First-principles data

wurtzite GaN in P63mc, Ru on Ga's site, charge -1, spin 2, about Cs symmetry
functional: HSE06
remark: the ground state is unsure
total net spin on gallium atoms: 0.18 electrons
total net spin on nitrogen atoms: 0.76 electrons
total net spin on ruthenium atoms: 3.05 electrons